IrAl (Pm-3m), Si on Ir's site by r2SCAN meta-GGA (remark: not checked against measurements; the ideal crystal is unstable in this method) -> solution energy (against bulk Si and bulk Ir) 3.52 eV
gas-phase reaction of ReCl5 with (CH3)3CNH2 to form Re((CH3)3CNH)Cl4 by proton transfer and HCl elimination by transition-state theory with Eckart tunneling on ωB97M-V//ωB97X-D3(BJ) (ωB97X-V for some structures) (remark: this method missed its lab check on rates; strong spin-orbit coupling is left out) -> log10 of the rate constant in cm³ molecule⁻¹ s⁻¹ (100 °C, high-pressure limit) -15.8, log10 of the rate constant in cm³ molecule⁻¹ s⁻¹ (200 °C, high-pressure limit) -15.6, log10 of the rate constant in cm³ molecule⁻¹ s⁻¹ (300 °C, high-pressure limit) -15.5, log10 of the rate constant in cm³ molecule⁻¹ s⁻¹ (400 °C, high-pressure limit) -15.4
amorphous multicomponent oxide with In, Ga and Zn cations in a mole ratio of 1:2:1, Ga atom (bonded to 4 O; 3.26 Å from the defect) at an O vacancy (charge 0; the missing O was bonded to 1 In, 1 Ga and 1 Zn; nearest metals Ga at 1.6 Å, Zn at 1.8 Å, In at 2.5 Å, Zn at 3.2 Å and Ga at 3.3 Å) by r2SCAN meta-GGA (remark: not checked against measurements; a learned potential made the glass; with the core hole its sign may differ) -> initial-state Ga 1s binding-energy shift (relative to its element's mean in the defect-free film) 0.37 eV, initial-state Ga 1s binding-energy shift (relative to the same atom without the defect) -0.03 eV
the reaction cyclo[CH2CH2CH2CHCH]* → cyclo[CH2CH2CHCHCH]* + H* on Al-terminated NiAl(100) by harmonic transition-state theory on rev-vdW-DF2 (remark: this method missed its lab check on barriers) -> log10 of the forward rate constant in s⁻¹ (200 °C) 5.1, log10 of the forward rate constant in s⁻¹ (300 °C) 6.5, log10 of the forward rate constant in s⁻¹ (400 °C) 7.5, log10 of the backward rate constant in s⁻¹ (300 °C, per site at unit coverages) 2.9, log10 of the reaction probability per collision from the gas (300 °C) 0.0
a-InGaZnO4 with OH coverage of 6.9 nm⁻², C atom (in C6H16N2Zr; bonded to 3 H and C; one of 2 alike) of the adsorbed product of the step O-H* + O-Zr(NEtMe)3* → (O)2Zr(NEtMe)2* + HNEtMe (earlier: Zr(NEtMe)4 binds at O-H and loses NEtMe as HNEtMe), θ = 0.86 nm⁻² by PBEsol ΔSCF on r2SCAN+rVV10 geometries (remark: its lab check passed, but had no case like this; one small patch, and a learned potential made the glass; the surface is metastable, as it has a lower form; the product may have lower forms) -> core-level C 1s binding energy (from the vacuum level of the adsorbate-free surface, calibrated to one measured line) 289.12 eV
InAs (indium arsenide) (F-43m, cubic), uniaxial deformation normal to the (111) planes, Poisson effect suppressed by r2SCAN meta-GGA -> true tensile stress (at 1.2% tensile strain) 1.27 GPa, true tensile stress (at 3% tensile strain) 3.09 GPa, true tensile stress (at 6% tensile strain) 5.72 GPa, true tensile stress (at 9% tensile strain) 7.85 GPa, true tensile stress (at 12% tensile strain) 9.35 GPa, true tensile stress (at 15% tensile strain) 9.99 GPa
4H-SiC, B_{C}–Cl_{C}, 4H polytype, -1 charge state, C1 symmetry by HSE06 at r2SCAN's lattice -> mean distance from B to 4 Si neighbours (for the defect's B) 1.899 Å
V_O near the SiO2/4H-SiC interface, polar (0001) and (000-1) faces, 5.2 Å into the amorphous SiO2 from interface 1, the Si face, (0001), of 4H-SiC against SiO2, total charge 0, reaction: Si-Si + a free H atom → Si• + H-Si, or a bridge of H by r2SCAN+rVV10 (remark: one path at one site in one model; more than one step, with one saddle converged; not checked against measurements) -> energy of the transition state relative to the neutral site alone and a free H atom -0.11 eV
solid Bi(C3H5O)3 (C3H5O has SMILES C=CC[O-]), molecules joined by long bonds, space group P-1, 8 formula units per primitive cell, an ordered model of a disordered crystal by r2SCAN+rVV10//rev-vdW-DF2 (remark: the same calculation in rev-vdW-DF2 missed its lab check on differences between like compounds) -> static sublimation energy (no vibrations) 176.4 kJ/mol, sublimation enthalpy at 298 K (estimated as the static energy minus 2RT) 171.5 kJ/mol
gaseous Mn(OH)2, name: dihydroxomanganese by binary-encounter-Bethe (BEB) theory on G0W0 levels//ωB97X-D3(BJ) (remark: not checked against measurements) -> total electron-impact ionization cross section at 10 eV 0.000403 Å², total electron-impact ionization cross section at 12 eV 0.274 Å², total electron-impact ionization cross section at 15 eV 1.18 Å², total electron-impact ionization cross section at 20 eV 2.79 Å², total electron-impact ionization cross section at 30 eV 5.04 Å², total electron-impact ionization cross section at 50 eV 7.18 Å²
interstitial O near the interface of amorphous Al2O3 on amorphous InGa3Zn2O8, 2.9 Å into the amorphous Al2O3 from interface 2, bonded to 4 Al at charge +2, bonded to 3 Al at charge -2, Fermi level at the VBM of amorphous InGa3Zn2O8, against O2 molecules by HISS (remark: one site in one model; the defect moves or rebonds away from this site; its depth differs with its charge; not checked against measurements) -> formation energy (charge -1) 3.71 eV
NiSi (Pnma), interstitial O, having pushed one Ni off its site by LAK + defect scattering theory (remark: not checked against measurements; less reliable, as a host atom has left its site; another form may be the real one; another form has nearly the same energy) -> residual resistivity in the dilute limit (averaged over directions) 26.1 μΩ cm per at.%
α-cristobalite SiO2(101) with 4.9 single silanols per nm², band of the O-H stretch of OH bonded to Hf (one mode per cell) at the reacting site after the step O-HfI3* + H2O → O-HfI2(OH)* + HI (earlier: HfI4 binds at O-H and loses I as HI), 1.6 nm² cell by DFT (PBEsol) (remark: such values missed their lab check in r2SCAN+rVV10; the product may have lower forms) -> harmonic wavenumber 3701 cm-1
bare W(110), band of the C-C stretch of CH3 bonded to C (mixed with the wag of CH2 bonded to C and Ru; rock of CH2 bonded to C and Ru; the higher in wavenumber of 2 such; one mode per cell) at the reacting site after the step Ru(dmbd)(CO)3 → Ru(dmbd)(CO)2* + CO* (dmbd = 2,3-dimethylbutadiene), 1.1 nm² cell by rev-vdW-DF2 (remark: such values missed their lab check in r2SCAN+rVV10; the product may have lower forms) -> harmonic wavenumber 883 cm-1
2H-AlN, Os_{Al} center, total spin moment of 1 μB in the +2 charge state and 0 μB in the +1 charge state by DD-r2SCAN (remark: such values missed their lab check) -> relaxation energy (charge +2, from the geometry of charge +1) 0.69 eV, Huang Rhys factor (charge +2, from the geometry of charge +1) 13, effective phonon energy (charge +2, along the +2/+1 configuration coordinate) 43 meV, relaxation energy (charge +1, from the geometry of charge +2) 0.71 eV, Huang Rhys factor (charge +1, from the geometry of charge +2) 13, effective phonon energy (charge +1, along the +2/+1 configuration coordinate) 44 meV
CoSi2 (cobalt silicide) (Fm-3m, cubic), vacancy-mediated migration of Fe, Co-site substitutional–vacancy pair, vacancy also on the Co site by RPBE on r2SCAN geometries (remark: the same calculation in r2SCAN missed its lab check; an upper bound; a lower path may be missing) -> activation energy of diffusion at a fixed vacancy concentration 2.01 eV
amorphous multicomponent oxide with In, Ga and Zn cations in a mole ratio of 1:4:1, Ga atom (bonded to 5 O; 4.00 Å from the defect) at an O vacancy (charge 0; the missing O was bonded to 1 In and 2 Ga; nearest metals Ga at 1.8 Å, In at 1.8 Å, Ga at 2.6 Å, Ga at 3.3 Å and Ga at 3.3 Å) by r2SCAN meta-GGA (remark: not checked against measurements; a learned potential made the glass; with the core hole its sign may differ) -> initial-state Ga 1s binding-energy shift (relative to its element's mean in the defect-free film) -0.45 eV, initial-state Ga 1s binding-energy shift (relative to the same atom without the defect) 0.01 eV
bare (100) surface of MgO, ordered monolayer of the amine C4H11N (R-NH2 → RNH2*, R = butyl), molecular coverage 3.79 nm⁻², 1 per periodic cell by rev-vdW-DF2 (remark: this kind of calculation missed its lab check) -> monolayer thickness (from the uncoated surface's top atom to the molecules', not counting H) 5.0 Å
SiBrCH3* dissociation to SiCH3* and Br* on C54-phase TiSi2(131) with mixed Si/Ti termination (indexed with a < b < c) by harmonic transition-state theory on optB88-vdW//rev-vdW-DF2 (remark: the same calculation in rev-vdW-DF2 missed its lab check on barriers) -> log10 of the forward rate constant in s⁻¹ (200 °C) 11.8, log10 of the forward rate constant in s⁻¹ (300 °C) 11.9, log10 of the forward rate constant in s⁻¹ (400 °C) 11.9, log10 of the backward rate constant in s⁻¹ (300 °C, per site at unit coverages) 3.2
beta-Ga2O3 (C2/m, monoclinic), Mn_{Ga} center, charge -1, spin 5/2, on the Ga site with 6 O at a mean 2.00 Å, about Cs symmetry, nucleus: Ga with 6 O at 1.89 to 2.10 Å, 3.05 Å from the atom with the most spin, mean of 2 alike by PBEsol on HSE06 geometries -> quadrupole coupling eQVzz/h of ⁶⁹Ga -6.25 MHz, net spin on the atom (in its Voronoi cell) 0.004 electrons
a-In-Ga-O (cation ratio In:Ga = 1:5), In atom (bonded to 6 O; 3.48 Å from the defect) at an O vacancy holding two H (charge +2; as one H on metal and a hydroxyl; the missing O was bonded to 3 Ga; nearest metals Ga at 1.9 Å, Ga at 2.2 Å, Ga at 2.3 Å, In at 3.5 Å and Ga at 3.7 Å) by LAK on r2SCAN geometries (remark: such values missed their lab check, which had only other elements; a learned potential made the glass) -> quadrupole coupling C_Q of ¹¹⁵In 168 MHz
N_O near the a-Al2O3/a-InGaZn4O7 interface, distance to interface 1 = 2.3 Å, in a-Al2O3, Al coordination number 4 by HSE06 hybrid DFT (remark: one site in one model; includes a wider rearrangement of the stack; not converged with the cell's size; its depth differs with its charge; this method missed its lab check) -> effective correlation energy U (charge +3) 0.41 eV, effective correlation energy U (charge +2) -0.73 eV, effective correlation energy U (charge +1) 0.17 eV
substitutional F on the N site near the interface of Al2O3 on GaN(0001), 0.4 Å deep in GaN, interface 1, Ga-face (0001) GaN/Al2O3 by r2SCAN meta-GGA (remark: one site in one model; includes a wider rearrangement of the stack; the same calculation in HSE06 missed its lab check) -> transition level above valence band of GaN (+2/0) 1.61 eV
conversion of surface-bound CH3CH2I to surface-bound CH2CH2I and one H adatom on Rh(111) with acac preadsorbed at an areal density of 1.9 nm⁻², 1.57 nm² cell, acac: acetylacetonate by optB88-vdW//rev-vdW-DF2 (remark: the same calculation in rev-vdW-DF2 missed its lab check on clean surfaces' barriers; any barrier to entering the layer is left out) -> energy of the transition state relative to the gas-phase reactant -0.16 eV